Computed values

AgAuZnGeTe4 in P2, 2 + 2 superlattice
functional: r2SCAN
Ag–neighbour distance averaged over the 4 closest atoms: 2.769 angstrom
Au–neighbour distance averaged over the 4 closest atoms: 2.734 angstrom

tetragonal TaTiSi (tantalum titanium silicide) in P4/mbm, SL with (m, n) = (1, 1)
functional: PET-MAD-S 1.6 (machine-learned potential)
enthalpy of formation: -0.7 eV/atom